GaBP2 in R3m, point defect V_{Ga}^{×}, 28-atom host supercell; DFT (PBEsol) (remark: doubtful); net spin magnetisation per cell 0.217 μB; maximum local spin moment 0.019 μB
ordered Ge2.5Si0.5N4 in Pm, point defect In_{Ge} (site 3 of 5), 10% In doping; DFT (LDA) (remark: doubtful: the moment doesn't fit the electron count, so bands are partly filled on this k-mesh); net spin magnetisation per cell 0.700 μB; maximum local spin moment 0.232 μB
GaAlP2 in R3m, Cd substituting for Al (site 2 of 2), 1 in 8; DFT (PBEsol) (remark: doubtful); net spin magnetisation per cell 0.482 μB; maximum local spin moment 0.052 μB
ScIn2AlN4 in P-42m, point defect Cd_{In}, 25% Cd doping; SCAN; net spin magnetisation per cell 1 μB; maximum local spin moment 0.178 μB
PbF4 in I4/mmm, neutral Pb vacancy, 25-atom cell; DFT (LDA); net spin magnetisation per cell 4 μB; maximum local spin moment 0.923 μB
Li5PCl2 in P2/m, point defect Mg_{Li} (site 4 of 5), 1 out of 20; DFT (r2SCAN); net spin magnetisation per cell 0.998 μB; maximum local spin moment 0.109 μB
TaNbO5 in Pm, point defect N_{O} (next to 2 Ta), 1 out of 20; r²SCAN+rVV10; net spin magnetisation per cell 1 μB; maximum local spin moment 0.626 μB
ordered PbS0.5Te0.5 in R-3m, point defect As_{Te}, 14.3% As doping; revPBE (remark: doubtful); net spin magnetisation per cell 0.000 μB; maximum local spin moment 0.000 μB
sillimanite (Al2SiO5) in Pnma, point defect V_{Si}^{×}, 32-atom host supercell; revPBE; net spin magnetisation per cell 4 μB; maximum local spin moment 1.042 μB
CuInGeSe4 in I-4, point defect V_{In}^{×}, 35-atom host supercell; DFT (PBEsol); net spin magnetisation per cell 0.963 μB; maximum local spin moment 0.052 μB
GaAlAsSb in Pmm2, Fe substituting for Ga, 12.5% Fe; DFT (r2SCAN); net spin magnetisation per cell 5 μB; maximum local spin moment 3.509 μB
Sn4S5Se3 in R3m, Al substituting for Sn (next to 3 S and 3 Se), 1 in 8; DFT (PBEsol); net spin magnetisation per cell 0.999 μB; maximum local spin moment 0.144 μB
paramelaconite (Cu4O3), point defect O_{i}^{×}, 28-atom host supercell; DFT (r2SCAN) (remark: doubtful); net spin magnetisation per cell 9.797 μB
HfSnS2Se2 in P3m1, F substituting for S (next to 3 Hf), 1 in 8; r²SCAN+rVV10 (remark: doubtful); net spin magnetisation per cell 0.250 μB; maximum local spin moment 0.024 μB
InGaZnO4 in R3m, N substituting for O (next to 1 Ga and 3 In), 1 in 16; DFT (PBE); net spin magnetisation per cell 1 μB; maximum local spin moment 0.378 μB
ZrGe2SiO8 in C2/m, point defect Bi_{Zr}, 1 out of 4; DFT (LDA); net spin magnetisation per cell 0.996 μB; maximum local spin moment 0.138 μB
chromium trioxide in Ama2, point defect N_{O} (site 2 of 3), 16.7% N doping; LDA+U; net spin magnetisation per cell 1 μB; maximum local spin moment 0.810 μB
ordered Si2.5Ge0.5N4 in Pm, point defect C_{N} (site 5 of 8), 1 out of 16; DFT (PBEsol); net spin magnetisation per cell 0.999 μB; maximum local spin moment 0.341 μB
orthorhombic tridymite (silica) in C222_1, point defect Al_{Si}, 1 out of 12; PBE+D4; net spin magnetisation per cell 1 μB; maximum local spin moment 0.185 μB
Al3PAs2 in P3m1, point defect V_{As}^{×} (site 1 of 2), 54-atom host supercell; DFT (PBEsol) (remark: doubtful: the moment doesn't fit the electron count, so bands are partly filled on this k-mesh); net spin magnetisation per cell 0.772 μB; maximum local spin moment 0.039 μB
Zn6S2Se3Te in P3m1, point defect Sb_{Se} (site 1 of 3), 1 out of 9; DFT (LDA) (remark: doubtful); net spin magnetisation per cell 0.243 μB; maximum local spin moment 0.099 μB
CoF2 in P42/mnm, neutral Li interstitial, under -1.6% of biaxial strain in the (001) plane, 24-atom cell; PW91; net spin magnetisation per cell 23 μB; maximum local spin moment 2.623 μB
GaAlO3 in R-3, point defect Al_{i}^{×}, 40-atom host supercell; DFT (PBEsol); net spin magnetisation per cell 0.999 μB; maximum local spin moment 0.221 μB
molybdenite (molybdenum disulfide) in P6_3/mmc, point defect Bi_{Mo}, +1% (0001) epitaxial strain, dopant fraction 1/8; PBE+D3(BJ) (remark: doubtful); net spin magnetisation per cell 0.999 μB
NaSr2LaTi4O12 in P-42m, point defect Na_{Ti}^{×}, 40-atom host supercell; DFT (PBE); net spin magnetisation per cell 3 μB; maximum local spin moment 0.274 μB
SnSi4 in Cm, Al substituting for Sn (site 2 of 2), 1 in 6; hybrid DFT (HSE06) (remark: doubtful); net spin magnetisation per cell 0.000 μB; maximum local spin moment 0.000 μB
GaAl5N6 in P31m, neutral N vacancy (site 2 of 3), 36-atom cell; r²SCAN+D3(BJ); net spin magnetisation per cell 1 μB; maximum local spin moment 0.204 μB
potassium tantalate in P4/mmm, point defect V_{K}^{×}, biaxially strained by -1% in the (001) plane, cell of 30 atoms; DFT (PBE) (remark: doubtful: the moment doesn't fit the electron count, so bands are partly filled on this k-mesh); net spin magnetisation per cell 0.506 μB; maximum local spin moment 0.043 μB
BiInSe3, point defect V_{In}^{×} in a sheet, 20-atom host supercell; DFT (PBE) (remark: doubtful); net spin magnetisation per cell 1.012 μB
Ge3Si3N8 in C2, O substituting for N (site 1 of 4), 6.25% O; DFT (PBE) (remark: doubtful); net spin magnetisation per cell 1 μB
Si4N4SO in Cm, neutral Si vacancy (4-fold site), 30-atom cell; revTPSS (remark: doubtful); net spin magnetisation per cell 4 μB
Ga4Te2SeS in P3m1, point defect V_{Ga}^{×} (site 1 of 4), 32-atom host supercell; r²SCAN+rVV10 (remark: doubtful); net spin magnetisation per cell 0.064 μB; maximum local spin moment 0.034 μB